[r2SCAN] MgZnSSe (Pmm2), +2% equibiaxial strain in (001): energy relative to the unstrained cell = 3.648 meV/atom, mean in-plane stress, positive in tension = 1.290 GPa
[PET-OMat-S (machine-learned potential)] Ba2LiAuAs2 (P-6m2), +1% equibiaxial strain in (10-10): energy relative to the unstrained cell = 1.478 meV/atom, mean in-plane stress, positive in tension = 0.842 GPa
[r2SCAN] magnesium orthogermanate (Fd-3m), (001) plane strained biaxially by +2%, remaining dimensions unchanged: energy relative to the unstrained cell = 9.789 meV/atom, mean in-plane stress, positive in tension = 7.461 GPa
[PET-OMAD-S (machine-learned potential)] rock-salt lead selenide (Fm-3m), -1.2% equibiaxial strain in (110): energy relative to the unstrained cell = 2.139 meV/atom, mean in-plane stress, positive in tension = -1.025 GPa
[r2SCAN] B20 iron monosilicide, (001) plane strained biaxially by +3%, remaining dimensions unchanged: energy relative to the unstrained cell = 31.50 meV/atom, mean in-plane stress, positive in tension = 14.68 GPa
[LDA] HgZnSTe (I212121), uniaxially strained by -0.75% along [001]: energy relative to the unstrained cell = 0.171 meV/atom, uniaxial stress, positive in tension = -0.264 GPa
[PET-OMAD-S (machine-learned potential)] Nb4VCrC2N4 (Cm), +3% biaxial strain in the (100) plane, other dimensions held: energy relative to the unstrained cell = 41.14 meV/atom, mean in-plane stress, positive in tension = 20.37 GPa
[r2SCAN] AlBNP (Pmc21), +1% equibiaxial strain in (001): energy relative to the unstrained cell = 2.414 meV/atom, mean in-plane stress, positive in tension = 3.415 GPa
[r2SCAN+SOC] TaNbMo8 (Cmmm), (001) plane strained biaxially by +2%, remaining dimensions unchanged: energy relative to the unstrained cell = 21.34 meV/atom, mean in-plane stress, positive in tension = 10.29 GPa
[PET-MAD-S 1.6+D3(BJ) (machine-learned potential)] gray selenium, strained +1.12% in shear between [0001] and [1-100]: energy relative to the unstrained cell = 0.186 meV/atom, shear stress = 0.174 GPa
[GFN1-xTB (tight binding)] SiGe9 (I-4m2), -1.6% uniaxial strain along [110]: energy relative to the unstrained cell = 1.362 meV/atom, uniaxial stress, positive in tension = -1.125 GPa
[vdW-DF3-opt2] CaCuTeF (P4/nmm), -1.5% equibiaxial strain in (001): energy relative to the unstrained cell = 2.870 meV/atom, mean in-plane stress, positive in tension = -1.501 GPa
[MACE-MPA-0 (machine-learned potential)] TlSbF4 (C2), -1% equibiaxial strain in (001): energy relative to the unstrained cell = 0.230 meV/atom, mean in-plane stress, positive in tension = -0.159 GPa
[r2SCAN] Na2PbI4 (Cmmm), +2.4% biaxial strain in the (001) plane: energy relative to the unstrained cell = 3.019 meV/atom, mean in-plane stress, positive in tension = 0.492 GPa
[r2SCAN] Ba2YAg5S6 (C2/m), (010) plane strained biaxially by +1%, remaining dimensions unchanged: energy relative to the unstrained cell = 1.951 meV/atom, mean in-plane stress, positive in tension = 1.307 GPa
[PBEsol] Zn4SSe3 (I-42m), uniaxially strained by -1% along [001]: energy relative to the unstrained cell = 0.342 meV/atom, uniaxial stress, positive in tension = -0.502 GPa
[PBEsol] wurtzite indium phosphide (P63mc), +1.5% strain along [1-100], no Poisson relaxation: energy relative to the unstrained cell = 1.936 meV/atom, uniaxial stress, positive in tension = 1.654 GPa
[r2SCAN] SrMg2Bi2 (I4/mmm), -1% equibiaxial strain in (001): energy relative to the unstrained cell = 1.624 meV/atom, mean in-plane stress, positive in tension = -0.850 GPa
[Tersoff (force field)] β-cristobalite silica (I-42d), uniaxially strained by +2% along [100]: energy relative to the unstrained cell = 1.500 meV/atom, uniaxial stress, positive in tension = 1.541 GPa
[BEEF-vdW] Ba3Au2Zn2As4 (P-3m1), +3% strain along [1-100], no Poisson relaxation: energy relative to the unstrained cell = 6.052 meV/atom, uniaxial stress, positive in tension = 2.361 GPa
[PET-MAD-S 1.6 (machine-learned potential)] WCo (Pmma), +1.5% biaxial strain in the (001) plane, other dimensions held: energy relative to the unstrained cell = 11.67 meV/atom, mean in-plane stress, positive in tension = 9.400 GPa
[PET-MAD-S 1.6 (machine-learned potential)] Al5As3Sb2 (Imm2), +1% equibiaxial strain in (001): energy relative to the unstrained cell = 1.421 meV/atom, mean in-plane stress, positive in tension = 0.883 GPa
[r2SCAN+D3(BJ)] calcium thioaluminate (R-3m), strained +3% in shear between [1-100] and [0001]: energy relative to the unstrained cell = 0.950 meV/atom, shear stress = 0.473 GPa
[CHGNet 0.3.0 (machine-learned potential)] rhombohedral aluminum carbide, uniaxially strained by -4.5% along [1-100]: energy relative to the unstrained cell = 12.03 meV/atom, uniaxial stress, positive in tension = -7.122 GPa